First-principles data

ordered Sn0.625Ge0.375P (#8) by PET-OMat-S (machine-learned potential) (remark: doubtful: it includes the strain energy of another functional's geometry) → formation energy 0.05 eV per atom
V4Mo (R-3m) by r2SCAN+SOC → density of states within about 0.2 eV of the Fermi level 1.356 states/eV per atom